First-principles data

PBEsol with ACBN0's U's gives monoclinic NaCuO2 in C2/m a DFT+U band gap with Hubbard U values from ACBN0 of 1.08 eV.